First-principles data

With PET-OMat-S (machine-learned potential), we obtain for K1 La1 O6 Ti2 (P4/mmm) (-3% [100] uniaxial strain) a volume of 12 Å³ per atom.
Calculations on Cu1 F4 Sb1 (Cmmm) (pressure: 2 GPa) with PET-MAD-S 1.6 (machine-learned potential) yield a volume of 14 Å³ per atom.